According to r2SCAN, Au₂MgSc₃ (space group Pmc2₁) has a calculated electronic band gap Eg with SOC included of 0.00 eV. According to r2SCAN, SnCuY (space group P6₃/mmc) has a calculated electronic band gap Eg with SOC included of 0.00 eV. At the r2SCAN level, Hf4Fe2In5 (space group P2/m) shows a calculated electronic band gap Eg with SOC included of 0.00 eV. At the r2SCAN level, Ga₄Ir₂Mn (space group R-3m) shows a calculated electronic band gap Eg with SOC included of 0.00 eV. According to r2SCAN+U, Am₃Mn₄YO₁₂ (space group Pm) has a calculated electronic band gap Eg with SOC included of 0.00 eV. According to r2SCAN, V₂Ta₂TiB₆ (space group Cmmm) has a calculated electronic band gap Eg with SOC included of 0.00 eV. At the r2SCAN level, Bi2Cu3O8 (space group P21/c) shows a calculated electronic band gap Eg with SOC included of 0.00 eV. According to r2SCAN, ordered Mg₀.₅Zn₁.₅Ir (space group Cmmm) has a calculated electronic band gap Eg with SOC included of 0.00 eV. At the HSE06 level, HfSbS (space group C2/m) shows a calculated electronic band gap Eg with SOC included of 0.00 eV. According to HSE06, TiSiTe (space group P4/nmm) has a calculated electronic band gap Eg with SOC included of 0.00 eV. At the r2SCAN level, Pt₂PdRh (space group P4/mmm) shows a calculated electronic band gap Eg with SOC included of 0.00 eV. According to r2SCAN, ordered Hf₀.₂₅Zr₀.₇₅N (space group Pm-3m) has a calculated electronic band gap Eg with SOC included of 0.00 eV. According to r2SCAN+rVV10, CuCs₂I₃Br (space group Immm) has a calculated electronic band gap Eg with SOC included of 0.00 eV. According to r2SCAN, In₃PtNb₁₂ (space group Pmmm) has a calculated electronic band gap Eg with SOC included of 0.00 eV. At the r2SCAN level, Sn₂Ni₃Li₃ (space group R3m) shows a calculated electronic band gap Eg with SOC included of 0.00 eV. At the HSE06 level, Sn₂CaSr₂ (space group C2/m) shows a calculated electronic band gap Eg with SOC included of 0.00 eV.